First-principles data

| crystal | symmetry | theory | bulk modulus [GPa] |
|---|---|---|---|
| orthorhombic Ca2MgPd2 intermetallic | Immm | DFT (PBEsol) | 60 |
| CaAcZn2 | Fm-3m | DFT (r2SCAN) | 41 |
| orthorhombic VRh2 intermetallic | Pnma | DFT (r2SCAN) | 254 |
| orthorhombic GeF2 | P212121 | r2SCAN+rVV10 | 20 |
| tetragonal LaIn2Bi intermetallic | P4/mmm | r2SCAN+rVV10 | 55 |
| tetragonal Sr3SiO5 | I4/mcm | DFT (r2SCAN) | 95 |
| triclinic AgBiP2S6 | P-1 | r2SCAN+rVV10 | 29 |
| monoclinic Sr2Cu2ZrSe5 (strontium copper zirconium selenide) | C2/m | r2SCAN+rVV10 | 56 |
| tetragonal Ba2HfO4 (barium hafnium oxide) | I4/mmm | r2SCAN+rVV10 | 124 |
| orthorhombic ZrNb2C2 (zirconium niobium carbide) | Immm | DFT (r2SCAN) | 204 |
| MgAlON | Pca21 | DFT (r2SCAN) | 161 |
| cubic Sr3Ni4In4 intermetallic | I-43m | DFT (PBEsol) | 68 |
| cubic ordered AlSb0.75As0.25 | P-43m | r2SCAN+rVV10 | 61 |
| trigonal Ca3Ni2Zn2P4 (calcium nickel zinc phosphide) | P-3m1 | DFT (r2SCAN) | 84 |
| tetragonal Pd4Sn intermetallic | I4/m | DFT (r2SCAN) | 172 |
| Th3P4-type La3Se4 | - | DFT (r2SCAN) | 68 |